Compound & Space group & Case & Method & Mean distance to the nearest neighbour [Å] & Mean distance from the Zr site to its 12 nearest neighbours [Å] \\
\hline
orthorhombic Pt$_2$Zr & Immm, no. 71 & in the unit cell of NbPt$_2$ & DFT (r2SCAN) & 2.807 & 2.819 \\